First-principles data

r2SCAN shifted to the HSE06 gap run on NaYTiO4 (space group Pbcm) finished: threshold energy for direct absorption of 1 per micrometer = 4.32 eV, calculated E_onset − Eg = 0.16 eV, threshold energy for direct absorption of 10 per micrometer = 5.65 eV, direct absorption coefficient at 589 nm = 0.00 per μm, theoretical maximum power conversion efficiency of a 0.5 μm thick solar cell from direct absorption = 0.0 %
r2SCAN shifted to the HSE06 gap run on Cu3P2O8 (space group P21/c, no. 14) finished: threshold energy for direct absorption of 1 per micrometer = 3.91 eV, calculated E_onset − Eg = 0.05 eV, threshold energy for direct absorption of 10 per micrometer = 4.02 eV, direct absorption coefficient at 589 nm = 0.00 per μm, theoretical maximum power conversion efficiency of a 0.5 μm thick solar cell from direct absorption = 0.1 %
r2SCAN shifted to the HSE06 gap run on AlSiO3 (space group P-31m) finished: threshold energy for direct absorption of 1 per micrometer = 7.20 eV, calculated E_onset − Eg = 0.38 eV, threshold energy for direct absorption of 10 per micrometer = 7.23 eV, direct absorption coefficient at 589 nm = 0.00 per μm, theoretical maximum power conversion efficiency of a 0.5 μm thick solar cell from direct absorption = 0.0 %
r2SCAN shifted to the HSE06 gap run on AuLi5O4 (space group C2/m, no. 12) finished: threshold energy for direct absorption of 1 per micrometer = 4.22 eV, calculated E_onset − Eg = 0.44 eV, threshold energy for direct absorption of 10 per micrometer = 4.63 eV, direct absorption coefficient at 589 nm = 0.00 per μm, theoretical maximum power conversion efficiency of a 0.5 μm thick solar cell from direct absorption = 0.0 %